Calculated properties

We ran PBEsol + Landauer transport on the Σ57 (558)[1-10] symmetric tilt grain boundary in bcc Mo (remark: the same calculation in r2SCAN missed its lab check) and found that its specific resistance is 0.672 fΩ m², its mean electron reflection probability is 45.5 % and its Landauer conductance per area is 0.6768 ×10¹⁵ S/m².

We ran PBEsol + Landauer transport on the asymmetric 22.6° grain boundary (13 -11 3)/(7 13 -9) (Σ13) in CsCl-type RuAl (remark: the same calculation in r2SCAN missed its lab check on pure metals' clean boundaries) and found that its specific resistance is 1.17 fΩ m², its mean electron reflection probability (incident from the (13 -11 3) grain) is 61.4 %, its mean electron reflection probability (incident from the (7 13 -9) grain) is 61.7 % and its Landauer conductance per area is 0.5275 ×10¹⁵ S/m².

We ran r2SCAN + Landauer transport on the asymmetric 81° grain boundary (4 -1 -3)/(2 -1 -15) in D023 Al3Zr (remark: this method missed its lab check on pure metals' clean boundaries; a form of nearly equal energy has another resistance) and found that its specific resistance is 3.25 fΩ m², its mean electron reflection probability (incident from the (4 -1 -3) grain) is 60.5 %, its mean electron reflection probability (incident from the (2 -1 -15) grain) is 50.3 % and its Landauer conductance per area is 0.1702 ×10¹⁵ S/m².

We ran LAK + Landauer transport on the bcc W(110)/W(110) interface with 3.5 × 10¹⁴ Cl atoms/cm² between the two sides (stacking from bottom to top, close-packed rows parallel) (remark: the same calculation in r2SCAN missed its lab check on sharp joins of pure metals; an idealized interface; a lower structure may exist) and found that its specific resistance is 0.987 fΩ m², its mean electron reflection probability is 40.7 % and its Landauer conductance per area is 0.4128 ×10¹⁵ S/m².

We ran PBEsol + spin-orbit coupling + Landauer transport on the (11-21) symmetric tilt grain boundary about the [1-100] axis in hcp Os (remark: the same calculation in r2SCAN missed its lab check) and found that its specific resistance is 0.586 fΩ m², its mean electron reflection probability is 41.5 % and its Landauer conductance per area is 0.7072 ×10¹⁵ S/m².

When the Ta-terminated rock-salt TaN(111) / hcp Ru(0001) junction (layers listed bottom to top, 3:4 commensurate supercell, up to 0.2% strain, close-packed directions misaligned by 30° between successive crystals) is calculated with r2SCAN + Landauer transport (remark: this method missed its lab check on sharp joins of pure metals; an idealized interface), the specific resistance is 0.909 fΩ m², the mean electron reflection probability (incident from the lower TaN) is 60.5 %, the mean electron reflection probability (incident from the upper Ru) is 60.2 % and the Landauer conductance per area is 0.6635 ×10¹⁵ S/m².

When the NbSi<sub>2</sub>/O/NbSi<sub>2</sub> stack ((0001)-oriented C40 leads, 3.3 O atoms/nm²) (stacking from bottom to top, close-packed rows parallel) is calculated with r2SCAN + Landauer transport (remark: this method missed its lab check on sharp joins of pure metals; an idealized interface; it has moments that may be an artifact; a lower structure may exist), the specific resistance is 2.09 fΩ m², the mean electron reflection probability is 42.0 % and the Landauer conductance per area is 0.2005 ×10¹⁵ S/m².

We ran PBEsol + Landauer transport on the CsCl-type IrAl(110) / Ta-terminated rock-salt TaN(111) (7 atomic planes) / CsCl-type IrAl(110) junction (stack listed bottom to top, 8:12:8 surface unit cells, maximum strain 3.2%, twist between close-packed rows of successive crystals 7° then 7°) (remark: the same calculation in r2SCAN missed its lab check on sharp joins of pure metals; an idealized interface; a layer is distorted or partly rebuilt) and found that its specific resistance is 21.0 fΩ m², its mean electron reflection probability is 86.7 % and its Landauer conductance per area is 0.04136 ×10¹⁵ S/m².

When the C54 TiSi2(001) / CsCl-type RhAl(110) junction (stack given bottom-up, 5 surface cells matched to 8, strains of up to 1%, close-packed rows twisted 23° from one crystal to the next, shortest axis a, longest axis c) is calculated with LAK + Landauer transport (remark: the same calculation in r2SCAN missed its lab check on sharp joins of pure metals; an idealized interface), the specific resistance is 4.87 fΩ m², the mean electron reflection probability (incident from the lower TiSi2) is 73.3 %, the mean electron reflection probability (incident from the upper RhAl) is 64.7 % and the Landauer conductance per area is 0.1417 ×10¹⁵ S/m².

We ran PBEsol + Landauer transport on the hcp Ru(0001) / about 7 Å of melt-quenched TiO / hcp Ru(0001) junction (the lowest in energy of 3 small samples, listed from the bottom up, close-packed rows parallel) (remark: the same calculation in r2SCAN missed its lab check on sharp joins of pure metals; a learned potential made the glass) and found that its specific resistance is 7.47 fΩ m², its mean electron reflection probability is 92.6 % and its Landauer conductance per area is 0.1240 ×10¹⁵ S/m².

We ran r2SCAN + Landauer transport on the RuSi(110)/F/RuSi(110) sandwich (CsCl-type RuSi, 6.7 F atoms per nm²) (stacking from bottom to top, close-packed rows parallel) (remark: this method missed its lab check on sharp joins of pure metals; an idealized interface; a lower structure may exist) and found that its specific resistance is 6.95 fΩ m², its mean electron reflection probability is 74.7 % and its Landauer conductance per area is 0.1075 ×10¹⁵ S/m².

When the Σ51 (551)[1-10] symmetric tilt grain boundary in CsCl-type NiAl is calculated with r2SCAN + Landauer transport (remark: this method missed its lab check on pure metals' clean boundaries; may depend on the cell's size), the specific resistance is 0.467 fΩ m², the mean electron reflection probability is 32.7 % and the Landauer conductance per area is 0.6993 ×10¹⁵ S/m².

When the Σ3 (771)/(113) [1-10] asymmetric tilt grain boundary in iridium, fcc phase is calculated with r2SCAN + Landauer transport (remark: this method missed its lab check), the specific resistance is 0.317 fΩ m², the mean electron reflection probability (incident from the (771) grain) is 38.6 %, the mean electron reflection probability (incident from the (113) grain) is 39.4 % and the Landauer conductance per area is 1.230 ×10¹⁵ S/m².

When the fcc-Al(111)/melt-quenched-TaN/fcc-Al(111) stack with a barrier of about 10 Å (energetically lowest of 3 small configurations, bottom layer first, close-packed directions parallel, twinned leads) is calculated with LAK + Landauer transport (remark: the same calculation in r2SCAN missed its lab check on sharp joins of pure metals; a learned potential made the glass; the film is partly ordered), the specific resistance is 4.18 fΩ m², the mean electron reflection probability is 85.2 % and the Landauer conductance per area is 0.2037 ×10¹⁵ S/m².

We ran PBEsol + Landauer transport on the Σ19 (331)[1-10] symmetric tilt grain boundary in rock-salt TiC (remark: the same calculation in r2SCAN missed its lab check on pure metals' clean boundaries) and found that its specific resistance is 14.2 fΩ m², its mean electron reflection probability is 82.2 % and its Landauer conductance per area is 0.05772 ×10¹⁵ S/m².

We ran LAK + Landauer transport on the asymmetric Σ9 [1-10] (11 11 -1)//(-1-11) tilt boundary in face-centered cubic rhodium (remark: the same calculation in r2SCAN missed its lab check) and found that its specific resistance is 0.386 fΩ m², its mean electron reflection probability (incident from the (11 11 -1) grain) is 48.1 %, its mean electron reflection probability (incident from the (-1-11) grain) is 45.7 % and its Landauer conductance per area is 1.216 ×10¹⁵ S/m².

We ran LAK + Landauer transport on the Σ75 (7-51)[11-2] symmetric tilt grain boundary in rock-salt ZrN (remark: the same calculation in r2SCAN missed its lab check on pure metals' clean boundaries) and found that its specific resistance is 1.16 fΩ m², its mean electron reflection probability is 56.7 % and its Landauer conductance per area is 0.4898 ×10¹⁵ S/m².

We ran r2SCAN + Landauer transport on the Σ29 (423)[11-2] symmetric tilt grain boundary in fcc Ag (remark: this method missed its lab check) and found that its specific resistance is 0.231 fΩ m², its mean electron reflection probability is 16.8 % and its Landauer conductance per area is 0.7272 ×10¹⁵ S/m².

We ran r2SCAN + Landauer transport on the fcc Cu(111) / Ti-terminated C49 TiSi2(010) junction (ordered bottom → top, 16:7 lateral supercell, strained ≤0.5%, close-packed directions in parallel) (remark: this method missed its lab check on sharp joins of pure metals; an idealized interface) and found that its specific resistance is 9.33 fΩ m², its mean electron reflection probability (incident from the lower Cu) is 92.6 %, its mean electron reflection probability (incident from the upper TiSi2) is 62.2 % and its Landauer conductance per area is 0.08288 ×10¹⁵ S/m².

We ran PBEsol + Landauer transport on an interlayer of oxygen (8.2 atoms/nm²) sandwiched between the Al-terminated and Al<sub>2</sub>-terminated (110) surfaces of θ-phase CuAl<sub>2</sub> (stacking from bottom to top, close-packed rows parallel) (remark: the same calculation in r2SCAN missed its lab check on sharp joins of pure metals; an idealized interface) and found that its specific resistance is 1.01 fΩ m², its mean electron reflection probability is 48.3 % and its Landauer conductance per area is 0.4775 ×10¹⁵ S/m².

When the junction of two (111)-oriented face-centered cubic iridium crystals separated by 4 atomic planes of (110)-oriented body-centered cubic molybdenum (layers given from bottom to top, coincidence supercell of 15:14:15 surface cells, strain ≤ 1.4%, close-packed directions rotated by 11° then 11° from one crystal to the next, both leads in the same orientation) is calculated with PBEsol + Landauer transport (remark: the same calculation in r2SCAN missed its lab check on sharp joins of pure metals; an idealized interface), the specific resistance is 1.57 fΩ m², the mean electron reflection probability is 75.0 % and the Landauer conductance per area is 0.4774 ×10¹⁵ S/m².

When the Σ51 (551)[1-10] symmetric tilt grain boundary in fcc Au is calculated with PBEsol + Landauer transport (remark: the same calculation in r2SCAN missed its lab check; a lower structure may exist), the specific resistance is 0.160 fΩ m², the mean electron reflection probability is 12.6 % and the Landauer conductance per area is 0.7828 ×10¹⁵ S/m².

When the hcp Ru(0001) / 15.9 O atoms per nm² / fcc Rh(111) junction (from bottom to top, strain no more than 0.3%, close-packed rows aligned) is calculated with r2SCAN + Landauer transport (remark: this method missed its lab check on sharp joins of pure metals; an idealized interface; it has moments that may be an artifact), the specific resistance is 0.804 fΩ m², the mean electron reflection probability (incident from the lower Ru) is 56.0 %, the mean electron reflection probability (incident from the upper Rh) is 65.3 % and the Landauer conductance per area is 0.7543 ×10¹⁵ S/m².

When the rock-salt TaC(001) / hcp Ru(0001) junction (layers listed bottom to top, 3:5 commensurate supercell, up to 2.5% strain, close-packed directions misaligned by 14° between successive crystals) is calculated with r2SCAN + Landauer transport (remark: this method missed its lab check on sharp joins of pure metals; an idealized interface), the specific resistance is 1.08 fΩ m², the mean electron reflection probability (incident from the lower TaC) is 44.5 %, the mean electron reflection probability (incident from the upper Ru) is 69.2 % and the Landauer conductance per area is 0.5286 ×10¹⁵ S/m².